Au$_2$Zn$_2$Sn (I4/mmm, #139) was studied in r²SCAN, where its mean Bader basin volume (Au) equals 22.8 Å³, its mean Bader basin volume (Zn) equals 13.4 Å³ and its mean Bader basin volume (Sn) equals 21.3 Å³.

Within r²SCAN, NbCo$_4$Au (F-43m, #216) is found to have a plasma frequency of 3.04 eV, a rms Fermi velocity of 2.19 ×10⁵ m/s, a resistivity times mean free path of 12.9 ×10⁻¹⁶ Ω m² and a spin polarisation of current of -14 %.

Within r²SCAN, Hf$_2$Fe$_5$GeB$_2$ (P4/mbm, #127) is found to have a plasma frequency of 1.80 eV, a rms Fermi velocity of 1.75 ×10⁵ m/s, a resistivity times mean free path of 32.4 ×10⁻¹⁶ Ω m², a lowest plasma frequency of 1.40 eV, a highest plasma frequency of 2.40 eV and a resistivity times mean free path along best axis of 22.5 ×10⁻¹⁶ Ω m².

Within r²SCAN, ScCoSi3 (Cmmm) is found to have a volume of 15.1 Å³ per atom.

Within r2SCAN+U+rVV10, chalcophanite (ZnMn$_3$O$_7$·3H$_2$O) is found to have a mean electron effective mass of 3.10 electron masses.

Within r²SCAN, La$_2$Ag$_4$GaAl$_3$ (P-4m2, #115) is found to have an electrons per atom (filled shells, La 5d) of 2.2, a band centre from the Fermi level (filled shells, La 5d) of -1.94 eV, an electrons per atom (filled shells, La 4f) of 0.1, a band centre from the Fermi level (filled shells, La 4f) of -1.57 eV, an electrons per atom (filled shells, Ag 4d) of 9.7 and a band centre from the Fermi level (filled shells, Ag 4d) of -5.41 eV.

Sr$_3$CaBr$_8$ (R-3m, #166) was studied in r2SCAN+rVV10, where its formation energy equals -2.35 eV per atom.

Ni$_2$AuZn$_8$ (C2/m, #12) was studied in r²SCAN (remark: metallic, and in good metals electrons carry most of the heat), where its bulk over shear modulus equals 3.45, its longitudinal sound speed equals 4.25 km/s, its transverse sound speed equals 1.94 km/s, its mean sound speed equals 2.19 km/s, its Debye temperature equals 275 K and its minimum lattice thermal conductivity equals 0.80 W/(m K).

Within r²SCAN, CoGaIO$_6$ (P-31c, #163) is found to have a Curie Weiss temperature of -49 K.

Heusler ScNi$_2$In was studied in r²SCAN, where its reflectance (450 nm) equals 38 %, its reflectance (550 nm) equals 52 %, its reflectance (633 nm) equals 53 % and its reflectance (650 nm) equals 54 %.

InHfS$_2$ (R3m, #160) was studied in r²SCAN, where its states at Fermi level with spin-orbit coupling equals 0.42 per eV per atom.

Within r²SCAN, CePdAs (P6$_3$/mmc, #194) is found to have a states at the Fermi level of 0.14 per eV per atom.